Calculated properties

Task: estimate the HSE06 result for a Co_Mo center in scheelite-type barium molybdate (space group I4_1/a) (1 of 4 replaced).
Answer: calculated widest gap near the Fermi level 2.203 eV, calculated gap between filled and empty levels 2.203 eV, net spin moment of the cell 3 μB and largest spin moment on one atom 1.849 μB
Measurements on undoped BaMoO4 (scheelite, I41/a) find an optical gap of 4.3 eV (powder, solid-state synthesis at 900 C, crystallite size 154 nm, UV-Vis absorption).